Simulation summary

hydroxylated α-Al2O3(0001) (15.3 bridging OH/nm²), Cl atom (in Cl5Ga2; bonded to Ga; accepting an H bond from O; Cl-Ga 2.20 Å; one of 2 alike) of the adsorbed product of the step O-H* + Ga2Cl6 → O-Ga2Cl5* + HCl, surface concentration Γ = 0.73 nm⁻² / HSE06 ΔSCF on r2SCAN+rVV10 geometries (remark: its lab check passed, but had no case like this; the product may have lower forms) / Cl 2p3/2 core ionization energy (relative to the vacuum level of the surface with no adsorbate, calibrated using one experimental peak) 202.31 eV
amorphous HfO2 with a surface OH density of 6.7 nm⁻², Cl atom (bonded to Ga, and to Hf of the surface) of intact adsorbed GaCl3, surface concentration Γ = 0.84 nm⁻² / PBEsol ΔSCF on r2SCAN+rVV10 geometries (remark: its lab check passed, but had no case like this; one small patch, and a learned potential made the glass; a bond of the surface opens) / Cl 2p3/2 core ionization energy (relative to the vacuum level of the surface with no adsorbate, calibrated using one experimental peak) 203.65 eV